ordered Mg0.5Cd0.25Zn0.25O [I-42m, tetragonal] (temperature: 300, mass of: O, mass: 92.0) was studied in Boltzmann equation in the hybrid HSE06, with O's mass set to 92, where its share of the lattice thermal conductivity that is tunnelling between modes at 300 K by the Boltzmann equation in HSE06, with one element's mass changed equals 1.05 %, its share of the heat-carrying phonons' scattering that is by four-phonon collisions at 300 K by the Boltzmann equation in HSE06, with one element's mass changed equals 7.7 %, its free path beyond which half of the heat is carried at 300 K by the Boltzmann equation in HSE06, with one element's mass changed equals 70.3 nm, its lattice thermal conductivity along a at 300 K by the Boltzmann equation in HSE06, with one element's mass changed equals 18.66 W/(m K), its lattice thermal conductivity along b at 300 K by the Boltzmann equation in HSE06, with one element's mass changed equals 18.66 W/(m K) and its lattice thermal conductivity along c at 300 K by the Boltzmann equation in HSE06, with one element's mass changed equals 14.95 W/(m K). Sc5SiTe4 [I4/m, tetragonal] was studied in r²SCAN+rVV10 (remark: the magnetic order is undecided), where its largest atomic moment equals 0.10 μB, its magnetisation equals 0.03 T, its size of the spin polarisation at Fermi level equals 7 % and its lead of parallel spins over the best other order equals 3 meV per magnetic atom.